DFT results

Q: What does r²SCAN+rVV10//rev-vdW-DF2 give for the reaction 1/2 [NiCl2]2(g) + chd(g) → Ni(s) + C6H6(g) + 2 HCl(g) (chd: 1,3-cyclohexadiene) (remark: this method missed its lab check, putting depositions too far uphill)?
A: The ΔE_rxn (electronic) is -0.65 eV, the reaction free energy at 200 °C with each gas at 1 bar is -1.56 eV, the reaction free energy at 300 °C with each gas at 1 bar is -1.71 eV and the reaction free energy at 400 °C with each gas at 1 bar is -1.86 eV.

Task: estimate the PW6B95-D3(BJ)//ωB97X-D3(BJ) result for the gas-phase ligand-exchange reaction Sn(CH3)3Cl + Al(CH3)3 → Sn(CH3)4 + Al(CH3)2Cl (remark: not checked against measurements).
Answer: 298 K reaction enthalpy -41.9 kJ mol⁻¹

Q: What does rev-vdW-DF2 + harmonic transition-state theory give for near-surface N out-diffusion in Pt(111) (10.6 N/nm² adlayer (5 per cell), initial state: weakest-bound atom at its most stable site up to 2.15 Å deep, final state: at its most stable surface site, others adsorbed throughout) (remark: not checked against measurements)?
A: The lg(k/s⁻¹) at 200 °C is -1.4, the lg(k/s⁻¹) at 300 °C is 1.1 and the lg(k/s⁻¹) at 400 °C is 2.9.

Task: estimate the r²SCAN on HSE06 geometries result for the P-Ti pair (P_Si–Ti_Si) in 4H-CSi in P63mc, no. 186 (4H polytype, charge 0, spin 1/2, on the quasi-cubic site of Si and the quasi-cubic site of Si, about C1 symmetry, nucleus: P with 4 C at 1.75 to 1.83 Å, part of the defect, 3.16 Å from the atom with the most spin).
Answer: Voronoi spin population of the atom 0.022 electrons

Q: What does PBEsol with a finer k-mesh on r²SCAN+rVV10 geometries give for a shorted capacitor of wurtzite Al0.86B0.14N (0001) between N-ended WN(0001) electrodes (8 cation planes thick, ordered alloy with zigzag chains of the rarer cation, NiAs-type WN strained to fit the film, abrupt single-domain model) (remark: the same calculation in HSE06 missed its lab check; the electrode is strained by up to 5.5%; an electrode reconstructed)?
A: The electron barrier height for polarization directed away from the interface is 3.65 eV, the n-type SBH (polarization into the interface) is 4.10 eV, the p-type SBH (polarization away from the interface) is 0.81 eV and the Schottky barrier for holes ΦBp (P toward the contact) is 0.37 eV.

Q: What does DD-r²SCAN give for the B interstitial (B_i) in zinc-blende SZn (in the most stable geometry along its diffusion pathway) (remark: a rival form or path lies close; not checked against measurements)?
A: The Ω_rel for q = +3 with EF at the valence-band maximum is 39.4 Å3 and the V_rel (q = +3, EF = CBM) is 69.0 Å3.

Task: estimate the RPBE ΔSCF on r²SCAN+rVV10 geometries result for a surface Ru atom (bonded to 3 H and 9 Ru, and to Ga of the adsorbate; 0.1 Å above the adsorbate-free surface's top heavy atom) beside intact adsorbed GaCl3 on H-covered Ru(0001) (θ = 1 ML, fcc sites) (adsorbate coverage of 0.99 per nm²) (remark: its lab check passed, but had no case like this).
Answer: BE(Ru 3d5/2) relative to the Fermi edge with single-line experimental calibration 279.78 eV and Ru 3d5/2 binding energy shift relative to the substrate peak -0.22 eV

Task: estimate the LAK result for the Cl_O substitution in the TiN(001)/amorphous Ta2O5/TiN(001) sandwich containing 5.2 extra O per nm² (site coordinated to 1 Ta and 1 Ti, 2.2 Å from the electrode's surface plane at interface 1, 8.6×10¹³ cm⁻²) (remark: one site in one model).
Answer: Bader electrons gained by the electrode from the defect 0.39 and charge state of the Cl atom by Bader charge partitioning -0.65 e

Q: What does PBEsol on r²SCAN geometries give for interstitial O (1.2 Å outside the electrode's outer plane; nearest its centre are O at 0.0 Å, W at 2.0 Å and W at 2.1 Å) in a stack of amorphous SiO2 between W(110) electrodes with 1.8 more O per nm² (remark: atoms' shifts narrowly missed their lab check; one small model of the interface; the stack has a lower, rebuilt form)?
A: The initial-state W 4f XPS shift produced by the defect at a single atomic site 3.5 Å from its center is 0.01 eV, the initial-state W 4f XPS shift produced by the defect at a single atomic site 3.6 Å from its center is -0.09 eV and the initial-state W 4f XPS shift produced by the defect at a single atomic site 3.7 Å from its center is -0.01 eV.

Task: estimate the r²SCAN+rVV10 result for a metal-ferroelectric-metal stack of (001)-oriented P4mm BaTiO3 and Pt(001) electrodes at zero bias (N = 17 cation planes, BaO terminating layer, fcc Pt strained to fit the film, abrupt monodomain model, 100% La on the outermost cation sites of the top interface, P pointing away from the top interface, layer index starting at the interface P points away from) (remark: not checked against measurements).
Answer: out-of-plane polar off-centering of cations relative to anions in cation plane 1 0.04 Å, out-of-plane polar off-centering of cations relative to anions in cation plane 2 0.14 Å, out-of-plane polar off-centering of cations relative to anions in cation plane 3 0.18 Å, out-of-plane polar off-centering of cations relative to anions in cation plane 4 0.14 Å, out-of-plane polar off-centering of cations relative to anions in cation plane 5 0.15 Å and out-of-plane polar off-centering of cations relative to anions in cation plane 6 0.15 Å

Q: What does ωB97M-V/SMD//B3LYP-D4 with no outer waters give for the reaction [Cr(H3SiO4)(H2O)5]²⁺ + H3SiO4⁻ ⇌ [Cr(H3SiO4)2(H2O)4]⁺ + H2O in aqueous solution (ligand, in any protonation state: silicate) (remark: this method missed its lab check; the method's mean absolute error on like measurements is 9.3 log units)?
A: The common logarithm of the equilibrium binding constant at 25 °C is 18.1 and the standard reaction free energy ΔG° at 25 °C is -103.2 kJ mol⁻¹.

Q: What does DFT (r2SCAN) give for indium on the hafnium site near the interface of a-HfO2 on a-In2O3 (d = 2.2 Å from interface 1 into a-HfO2, local coordination 6 × O) (remark: one site in one model; involves a charge at which the stack's own anions bond to each other; the same calculation in HSE06 missed its lab check)?
A: The thermodynamic charge-state transition energy (+1/-1) measured from the valence band top of amorphous In2O3 is 0.59 eV.